DFT results

## KGeO<sub>6</sub>I in P312, no. 149
r²SCAN+D3(BJ) results
remark: without LO-TO splitting
highest phonon wavenumber at q = 0 (without LO–TO splitting): 721 cm-1